First-principles data

gaseous NH2Br, name: bromoamine | B2GP-PLYP-D3(BJ)//ωB97X-D3(BJ) | vertical ionization energy: 9.95 eV
gaseous ReI4, name: rhenium tetraiodide | PBE0-D3(BJ)//ωB97X-D3(BJ) (remark: not checked against measurements) | vertical ionization energy: 7.54 eV | adiabatic ionization energy: 7.32 eV | adiabatic electron affinity: 3.34 eV
gaseous NCl, name: nitrogen monochloride | ωB97M-V//ωB97X-D3(BJ) (remark: not checked against measurements) | vertical ionization energy: 11.09 eV | adiabatic ionization energy: 10.81 eV | vertical electron affinity: 0.49 eV
gaseous Nb(NH2), name: amidoniobium | B2GP-PLYP-D3(BJ)//ωB97X-D3(BJ) (remark: not checked against measurements) | vertical ionization energy: 6.52 eV | adiabatic ionization energy: 6.51 eV
gaseous CF2ClBr, name: bromochlorodifluoromethane | ωB97M-V//ωB97X-D3(BJ) | vertical ionization energy: 11.32 eV | adiabatic ionization energy: 10.97 eV
gaseous NbFCl4, name: tetrachlorofluoroniobium | ωB97M-V//ωB97X-D3(BJ) (remark: not checked against measurements) | vertical ionization energy: 11.48 eV | adiabatic ionization energy: 10.41 eV | vertical electron affinity: 2.63 eV | adiabatic electron affinity: 3.39 eV | anion vertical detachment energy: 3.69 eV
gaseous NHEt, name: ethylaminyl radical | PBE0-D3(BJ)//ωB97X-D3(BJ) (remark: not checked against measurements) | vertical ionization energy: 10.12 eV | adiabatic ionization energy (the cation is rearranged): 5.39 eV | vertical electron affinity: 0.24 eV | anion vertical detachment energy: 0.45 eV
gaseous AlMe3(NHMe2), name: (dimethylamine)trimethylaluminium | ωB97M-V//ωB97X-D3(BJ) (remark: not checked against measurements) | vertical ionization energy: 8.88 eV | adiabatic ionization energy: 7.87 eV
gaseous Sn(OtBu)3, name: tris(tert-butoxo)tin | PBE0-D3(BJ)//ωB97X-D3(BJ) (remark: not checked against measurements) | vertical ionization energy: 7.65 eV | adiabatic ionization energy: 6.81 eV | vertical electron affinity: 2.01 eV | adiabatic electron affinity: 2.85 eV | anion vertical detachment energy: 3.24 eV
gaseous NI, name: nitrogen monoiodide | PBE0-D3(BJ)//ωB97X-D3(BJ) (remark: not checked against measurements) | vertical ionization energy: 9.94 eV | adiabatic ionization energy: 9.90 eV | vertical electron affinity: 0.98 eV | adiabatic electron affinity (the anion is in loosely held pieces): 1.33 eV | anion vertical detachment energy (the anion is in loosely held pieces): 2.96 eV
gaseous GeMeBr2, name: dibromo(methyl)germanium | PBE0-D3(BJ)//ωB97X-D3(BJ) (remark: not checked against measurements) | vertical ionization energy: 8.47 eV | adiabatic ionization energy: 7.48 eV | vertical electron affinity: 2.04 eV | adiabatic electron affinity: 2.87 eV | anion vertical detachment energy: 3.42 eV
gaseous Co(tBu-dad), name: (1,4-di-tert-butyl-1,4-diazabutadiene)cobalt | ωB97M-V//ωB97X-D3(BJ) (remark: not checked against measurements; a ground state's spin is unsure; spin-contaminated) | vertical ionization energy: 5.53 eV